Calculated properties

At the rev-vdW-DF2 level, Ru(CH3)F4 adsorbed on Ru(0001) (remark: this method missed its lab check; some starts fell apart, so it may be short-lived) shows a formation energy (against Ru(s), CH4(g), HF(g) and H2(g)) of 0.39 eV.
According to HSE06 on r2SCAN geometries, an O atom (bonded to 1 In and 3 Zn; 2.66 Å from the defect) at interstitial H (charge -1; as H on metal; nearest metals Zn at 1.6 Å, Zn at 1.8 Å, Ga at 2.8 Å, Ga at 3.0 Å and In at 3.1 Å) in a-InGaZnO₄ cooled at a rate of 3 × 10¹² K/s (remark: such values missed their lab check; a learned potential made the glass; usually not the lowest form at this charge) has a quadrupole coupling C_Q of ¹⁷O of -3.13 MHz.
According to a collision-limit estimate on CCSD(T)//PBE0-D3(BJ), the gas-phase reaction Fe(C2Me2)(CO)4 → Fe(CO)4 + butyne (C2Me2: 2-butyne, butyne: 2-butyne) (remark: not checked against measurements; a ground state's spin is unsure; a large T1 diagnostic) has a log10 of an upper bound on the high-pressure rate constant in s⁻¹ (200 °C) of 3.6, a log10 of an upper bound on the high-pressure rate constant in s⁻¹ (300 °C) of 6.4 and a log10 of an upper bound on the high-pressure rate constant in s⁻¹ (400 °C) of 8.4.
At the RPBE on r2SCAN+rVV10 geometries level, single Li atom on free-standing monolayer 1H-WSe₂ with a single W vacancy (remark: the same calculation in r2SCAN+rVV10 missed its lab check) shows a binding energy (at its deepest site, against the free atom, positive if bound) of 3.56 eV, an energy relative to the free atom (at the transition state for passing through) of -2.57 eV, an energy relative to an adatom on the pristine sheet (at its deepest site) of -2.88 eV and an energy relative to an adatom on the pristine sheet (at the transition state for passing through) of -1.89 eV.
At the rev-vdW-DF2 level, an ordered monolayer of the carboxylic acid C11H5F17O2 (R-COOH → RCOO* + H*, R = 1H,1H,2H,2H-perfluorodecyl, H* on a surface anion) on bare monoclinic ZrO2(-111) (3.38 molecules per nm², 3 per cell) (remark: this kind of calculation missed its lab check; such changes were mostly too negative) shows a change in work function on coating (the step in the vacuum level, with no band bending) of -0.17 eV.
According to PBE0-D3(BJ)//ωB97X-D3(BJ), the gas-phase dissociation Mo(NtBu)F2 → MoF2 + NtBu (remark: not checked against measurements) has a bond dissociation energy at 0 K of 4.77 eV.
According to transition-state theory on r2SCAN+rVV10, the reaction Si-H* + SnCl4 → Si-SnCl3* + HCl on Si(110), with one H on each top Si atom (1.25 nm² cell, gas at 10 Pa) (remark: this method missed its lab check on sticking probabilities; with estimated vibrations) has a log10 of the net rate per site in s⁻¹, ignoring competing reactions (150 °C) of -18.0, a log10 of the net rate per site in s⁻¹, ignoring competing reactions (250 °C) of -14.6, a log10 of the net rate per site in s⁻¹, ignoring competing reactions (350 °C) of -12.2 and a log10 of the net rate per site in s⁻¹, ignoring competing reactions (450 °C) of -10.5.
At the HSE06 on r2SCAN geometries level, a Zn atom (bonded to 3 O; to 4 O without the defect; 2.47 Å from the defect) at an O vacancy (charge +2; the missing O was bonded to 1 In and 3 Zn; nearest metals Zn at 2.0 Å, Zn at 2.2 Å, Zn at 2.5 Å, In at 2.6 Å and Zn at 3.4 Å) in amorphous oxide of In and Zn in the atomic ratio 1:1 (remark: such values missed their lab check; a learned potential made the glass) shows a quadrupole coupling C_Q of ⁶⁷Zn of 49.7 MHz.